Simulation summary

According to r2SCAN, Hf3 Ti1 in #44 has a resistivity times mean free path along worst axis of 14.5 ×10⁻¹⁶ Ω m².

At the r2SCAN level, Ag1 Zn14 Zr1 in #38 shows a resistivity times mean free path along worst axis of 19.6 ×10⁻¹⁶ Ω m².